First-principles data

gaseous MoCpMe(CO), name: carbonyl(cyclopentadienyl)(methyl)molybdenum / B2GP-PLYP-D3(BJ)//ωB97X-D3(BJ) (remark: not checked against measurements) / vertical detachment energy (VDE) of the anion 1.73 eV
gaseous IrO2I2, name: diiododioxoiridium / B2GP-PLYP-D3(BJ)//ωB97X-D3(BJ) (remark: not checked against measurements; probably a little low, as the bonds to iodine come out too short) / vertical detachment energy (VDE) of the anion 4.68 eV
gaseous OsF4, name: osmium tetrafluoride / PBE0-D3(BJ)//ωB97X-D3(BJ) (remark: not checked against measurements) / vertical detachment energy (VDE) of the anion 4.01 eV
gaseous GaH3(thf), name: trihydrido(tetrahydrofuran)gallium / ωB97M-V//ωB97X-D3(BJ) (remark: not checked against measurements; the ion is at best metastable) / E(neutral) − E(anion) at the optimised anion geometry (weakly bound fragments) 1.18 eV